Simulation summary

DFT (PBEsol) run on Mo(110) (clean), band of the antisymmetric C-H stretch of CH3 bonded to Mo and Si (2 modes per cell) at the reacting site before the step Cl* + SiMe3* → SiMe3Cl (earlier: SiMe3Cl dissociates at its bond to Cl), lateral cell size 1.1 nm² (remark: not checked against measurements) finished: infrared intensity (per cell, field normal to the surface) = 0.0 km/mol
rev-vdW-DF2 run on α-cristobalite SiO2(101) with 4.9 single silanols per nm², band of the symmetric N-H stretch of NH2 bonded to Hf (one mode per cell) at the reacting site after the step O-HfI3* + NH3 → O-HfI2(NH2)* + HI (earlier: HfI4 binds at O-H and loses I as HI), 1.6 nm² cell (remark: not checked against measurements; the product may have lower forms) finished: infrared intensity (per cell, field normal to the surface) = 0.3 km/mol
DFT (PBEsol) run on otherwise H-saturated Si(110) surface, band of the Si-H stretch of SiH3 bonded to Ge (one mode per cell) at the reacting site after the step Si2H6(g) → SiH3* + SiH3* (at two bonded surface atoms (bare Si and bare Ge)), lateral cell size 1.3 nm² (remark: not checked against measurements; the product may have lower forms) finished: infrared intensity (per cell, field normal to the surface) = 0.2 km/mol
DFT (PBEsol) run on NH2/NH-terminated β-Si3N4(10-10) (4.5 NH2 nm⁻², 4.5 NH nm⁻²), band of the free N-H stretch of hydrogen-bonded NH2 bonded to Hf and Si (one mode per cell) at the reacting site after the step N-H* + HfCl4 → N-HfCl3* + HCl, lateral cell size 1.3 nm² (remark: not checked against measurements; the product may have lower forms; rough, from few k-points) finished: infrared intensity (per cell, summed over both in-plane directions) = 24 km/mol
DFT (PBEsol) run on amorphous InGaZnO4 with 6.9 OH per nm², band of the symmetric Sn-C stretch of CH3 bonded to Sn (one mode per cell) at the reacting site after the step O-SnMe3* + H2O → O-SnMe2(OH)* + CH4 (earlier: SnMe4 binds at O-H and loses Me as CH4), 1.2 nm² cell (remark: not checked against measurements; one small patch, and a learned potential made the glass; another conformer than in r2SCAN+rVV10; the product may have lower forms) finished: infrared intensity (per cell, field normal to the surface) = 4.0 km/mol
DFT (PBEsol) run on bare Ge(100), with buckled dimers (p(2×2)), band of the torsion of CH3 bonded to N (mixed with the skeletal bend at Hf bonded to two Ge and three N; 4 modes per cell) at the reacting site after the step Hf(NMe2)4 → Hf(NMe2)3* + NMe2*, 1.3 nm² cell (remark: not checked against measurements; another conformer than in r2SCAN+rVV10; the product may have lower forms) finished: infrared intensity (per cell, field normal to the surface) = 1.9 km/mol
DFT (PBEsol) run on Rh(111) (clean), band of the in-plane vibration of H bonded to three Rh (the lower in wavenumber of 2 such; one mode per cell) at the reacting site before the step NMe2* + H* → HNMe2 (earlier: HNMe2 dissociates at a bond to H), lateral cell size 1.0 nm² (remark: not checked against measurements) finished: infrared intensity (per cell, field normal to the surface) = 0.0 km/mol
r²SCAN+rVV10 run on bare Ru(0001), band of the symmetric C-H stretch of CH3 bonded to N (4 modes per cell) at the reacting site after the step Hf(NMe2)4 → Hf(NMe2)3* + NMe2*, 1.0 nm² cell (remark: not checked against measurements; the product may have lower forms) finished: infrared intensity (per cell, field normal to the surface) = 65 km/mol
r²SCAN+rVV10 run on hexagonal La2O3(0001) hydroxylated to 10.0 OH groups per nm², band of the bend of OH bonded to Hf and two La (the highest in wavenumber of 4 such; one mode per cell) at the reacting site after the step O-HfCl3* + H2O → O-HfCl2(OH)* + HCl (earlier: HfCl4 binds at O-H and loses Cl as HCl), lateral cell size 1.2 nm² (remark: not checked against measurements; one of several forms of this termination; the product may have lower forms) finished: infrared intensity (per cell, field normal to the surface) = 78 km/mol
DFT (PBEsol) run on AlN(10-10) with all Al on-top sites singly occupied by NH2 and all N on-top sites by H, band of the N-H stretch of weakly hydrogen-bonded NH bonded to Al and Hf (one mode per cell) at the reacting site after the step N-H* + Hf(NEtMe)4 → N-Hf(NEtMe)3* + HNEtMe, lateral cell size 0.9 nm² (remark: not checked against measurements; the product may have lower forms; rough, from few k-points) finished: infrared intensity (per cell, summed over both in-plane directions) = 12 km/mol
DFT (PBEsol) run on fluorinated α-Al2O3(0001), with 15.3 bridging F per nm², band of the antisymmetric Al-F stretch of F bonded to two Al (mixed with the Al-F stretch of F bonded to two Al; the higher in wavenumber of 2 such; 2 modes per cell), lateral cell size 1.4 nm² (remark: not checked against measurements; rough, from few k-points) finished: infrared intensity (per cell, summed over both in-plane directions) = 0.0 km/mol
rev-vdW-DF2 run on hydroxylated wz-ZnO(0001) with 5.6 OH per nm² in bridging positions, band of the O-H stretch of hydrogen-bonded OH bonded to Hf and Zn (one mode per cell) at the reacting site after the step O-H* + HfCl4 → O-HfCl3* + HCl, lateral cell size 1.1 nm² (remark: not checked against measurements; the slab has an unscreened polarization field; the product may have lower forms) finished: infrared intensity (per cell, field normal to the surface) = 23 km/mol